DFT-HSE06 predicts that Cr on B's site in BN (space group F-43m) (charge 0, spin 3/2, about C2v symmetry, nucleus: B with 4 N at 1.53 to 1.58 Å, 2.66 Å from the atom with the most spin, mean of 4 alike) (remark: in a test radical the isotropic part was over 25% off the all-electron value) has an A(¹¹B) principal value (smallest in magnitude) of 4.81 MHz, a ¹¹B principal hyperfine component A_2 (intermediate in magnitude) of 5.12 MHz, a ¹¹B hyperfine tensor eigenvalue of largest magnitude of 8.87 MHz and a core contribution to A_iso(¹¹B) of -0.29 MHz.